First-principles data

Task: estimate the r2SCAN+D3(BJ)-ATM result for Ba3OSSe3Si [#8].
Answer: highest Γ-point phonon frequency of the simulation cell 888.1 cm^-1 and excess enthalpy over a mechanical mixture of R3m Ba3SiS4O and R3m Ba3SiSe4O -3.721 meV/atom

Task: estimate the HISS result for hcp indium metal.
Answer: density of states within about 0.4 eV of the Fermi energy 0.417 states/eV per atom and highest Γ-point phonon frequency of the simulation cell 111.9 cm^-1

Task: estimate the DFT (r2SCAN) result for As3In4N [#156] (remark: without LO-TO splitting).
Answer: highest phonon wavenumber at q = 0 (without LO–TO splitting) 501 cm^-1

Q: What does OFR2 give for AuSbS2 [P-1]?
A: The average volume per atom is 25.7 A^3/atom.